Formula	Space group	Theory	Volume [Å^3/atom]
Ca6MnSc(BO3)6	P-1, triclinic	r²SCAN+U	11
Sc6Mg2N	Fm-3m, cubic	DFT-PBEsol	21
YSnGe	Cmcm, orthorhombic	r²SCAN+rVV10	24
NaPt2Se3	P63mc	r²SCAN+rVV10	22